Calculated properties

| formula | symmetry | case | method | result |
|---|---|---|---|---|
| Mg₂Ir₂Si | P4/mbm, tetragonal | (100) face, t_film = 6.1 Å | r2SCAN | specific surface energy 1.93 J/m² |
| La₁₈Ir₃Co₂Ni | P-1, triclinic | - | PBEsol | average nearest-neighbor distance around Ni (CN = 6) 2.791 Å |